{"compound": "K₂Ag₂GeSe₄", "space_group": "Fddd, orthorhombic", "method": "r²SCAN", "wavenumber of the lowest-lying optical phonon at the Brillouin zone centre (negative if imaginary) [cm^-1]": 22.29, "one-third of the trace of the high-frequency dielectric tensor": 5.619, "direction-averaged n(0)": 2.370}
{"compound": "Ti₂MoCo", "space_group": "P4/mmm, tetragonal", "method": "GGA-PBEsol", "wavenumber of the lowest-lying optical phonon at the Brillouin zone centre (negative if imaginary) [cm^-1]": 138.8}
{"compound": "Sc2GeSiO7", "space_group": "Cm", "method": "rigid-ion Morse (force field)", "wavenumber of the lowest-lying optical phonon at the Brillouin zone centre (negative if imaginary) [cm^-1]": 109.5}
{"compound": "SnPtSe₄", "system": "sheet, +1% biaxial strain in its plane", "method": "GGA-PBEsol", "wavenumber of the lowest-lying optical phonon at the Brillouin zone centre (negative if imaginary) [cm^-1]": 77.35}
{"compound": "Nb2TiN3", "space_group": "I4/mmm", "method": "SevenNet-0 (machine-learned potential)", "wavenumber of the lowest-lying optical phonon at the Brillouin zone centre (negative if imaginary) [cm^-1]": -64.30}
{"compound": "Ag2CoMnO4", "space_group": "I-4m2", "method": "PET-OMat-S (machine-learned potential)", "wavenumber of the lowest-lying optical phonon at the Brillouin zone centre (negative if imaginary) [cm^-1]": 69.68}
{"compound": "β-trigermanium tetranitride", "space_group": "P6₃/m, hexagonal", "system": "+1.6% uniaxial strain along [0001], other dimensions held", "method": "GGA-PBE", "wavenumber of the lowest-lying optical phonon at the Brillouin zone centre (negative if imaginary) [cm^-1]": 104.7, "one-third of the trace of the high-frequency dielectric tensor": 5.363}
{"compound": "AgNbS₃", "space_group": "R3c, rhombohedral", "method": "GGA-PBEsol", "wavenumber of the lowest-lying optical phonon at the Brillouin zone centre (negative if imaginary) [cm^-1]": 41.89}
{"compound": "Pd2SeTe", "space_group": "P-6m2", "system": "+2% biaxial strain in the (0001) plane, other dimensions held", "method": "PET-MAD-S 1.6 (machine-learned potential)", "wavenumber of the lowest-lying optical phonon at the Brillouin zone centre (negative if imaginary) [cm^-1]": 57.44}
{"compound": "A-type gadolinium sesquioxide", "system": "-1.5% uniaxial strain along [1-100]", "method": "SevenNet-0 (machine-learned potential)", "wavenumber of the lowest-lying optical phonon at the Brillouin zone centre (negative if imaginary) [cm^-1]": 93.64}
{"compound": "ZrZn3", "space_group": "Fm-3m", "method": "r²SCAN", "wavenumber of the lowest-lying optical phonon at the Brillouin zone centre (negative if imaginary) [cm^-1]": 139.7}
{"compound": "In6PAs5", "space_group": "P3m1", "system": "+2.4% biaxial strain in the (0001) plane", "method": "GGA-PBEsol", "remark": "doubtful: differences from other cells or methods may come from unequal k-meshes, smearings or other settings", "wavenumber of the lowest-lying optical phonon at the Brillouin zone centre (negative if imaginary) [cm^-1]": 28.04}
{"compound": "HgZnAl₆", "space_group": "P4/mmm, tetragonal", "method": "GGA-PBEsol", "wavenumber of the lowest-lying optical phonon at the Brillouin zone centre (negative if imaginary) [cm^-1]": 39.28}
{"compound": "Pt₄Ni₄GeSi₇", "space_group": "Pm, monoclinic", "method": "SevenNet-0 (machine-learned potential)", "wavenumber of the lowest-lying optical phonon at the Brillouin zone centre (negative if imaginary) [cm^-1]": 51.15}
{"compound": "TlBiO₃", "space_group": "Pbcm, orthorhombic", "method": "r²SCAN", "wavenumber of the lowest-lying optical phonon at the Brillouin zone centre (negative if imaginary) [cm^-1]": -154.8}
{"compound": "LiRuIn₂", "space_group": "Fm-3m, cubic", "method": "GGA-PBE", "wavenumber of the lowest-lying optical phonon at the Brillouin zone centre (negative if imaginary) [cm^-1]": 141.6}
{"compound": "TiWN", "space_group": "P31m, trigonal", "method": "GGA-PBE", "wavenumber of the lowest-lying optical phonon at the Brillouin zone centre (negative if imaginary) [cm^-1]": 133.7}
{"compound": "wurtzite mercury(II) telluride", "system": "+1.5% biaxial strain in the (11-20) plane, other dimensions held", "method": "DFT-LDA", "wavenumber of the lowest-lying optical phonon at the Brillouin zone centre (negative if imaginary) [cm^-1]": 20.73}
{"compound": "PtNiCu₂", "space_group": "C2/m, monoclinic", "system": "at 4.5 GPa", "method": "EAM (force field)", "wavenumber of the lowest-lying optical phonon at the Brillouin zone centre (negative if imaginary) [cm^-1]": 103.3}
{"compound": "In₈P₅As₂Sb", "space_group": "R3m, rhombohedral", "method": "PET-OMat-S (machine-learned potential)", "wavenumber of the lowest-lying optical phonon at the Brillouin zone centre (negative if imaginary) [cm^-1]": 19.57}
{"compound": "cadmium dibromide", "system": "sheet", "method": "GGA-PBE", "wavenumber of the lowest-lying optical phonon at the Brillouin zone centre (negative if imaginary) [cm^-1]": 69.01}
{"compound": "In₂PSb", "space_group": "C222, orthorhombic", "method": "PET-OMat-S (machine-learned potential)", "wavenumber of the lowest-lying optical phonon at the Brillouin zone centre (negative if imaginary) [cm^-1]": 23.21}
{"compound": "Al₄P₂AsSb", "space_group": "P-42m, tetragonal", "system": "-3.6% uniaxial strain along [110]", "method": "MACE-MPA-0 (machine-learned potential)", "wavenumber of the lowest-lying optical phonon at the Brillouin zone centre (negative if imaginary) [cm^-1]": 85.83}
{"compound": "PbSnSbCl", "space_group": "R3m, rhombohedral", "system": "+2% biaxial strain in the (0001) plane", "method": "GGA-PBEsol", "wavenumber of the lowest-lying optical phonon at the Brillouin zone centre (negative if imaginary) [cm^-1]": 52.36}